PBE+D3(BJ) run on S (space group P3221), at 4.5 GPa finished: ΔV/V_0 = -20.35 %